Calculated properties

compound & space group & functional & result \\
\hline
orthorhombic CsBaTaO4 & Pnma, no. 62 & HSEsol & theoretical lowest direct bandgap 3.55 eV; bandgap calculated with spin–orbit coupling (SOC) 3.51 eV; mass per unit volume 7.33 g/cm3; ΔE vs. competing phases 67 meV atom⁻¹ \\
hexagonal Ru2B3 & P63/mmc, no. 194 & GGA-PBE & B_0 303 GPa \\